First-principles data

crystal & system & method & mean Fe-C bond length [Å] & shortest intermolecular H-H contact [Å] & shortest intermolecular C-H contact [Å] & shortest intermolecular C-C contact [Å] & shortest intermolecular Fe-C contact [Å] \\
\hline
solid Fe(C12H13)(C5H5) (C12H13 has SMILES C1=CC(CCc2ccc[cH-]2)=CC1) & molecular crystal, space group P21/c, 4 formula units per primitive cell, an ordered model of a disordered crystal & rev-vdW-DF2 & 2.036 & 2.07 & 2.70 & 3.50 & 4.20 \\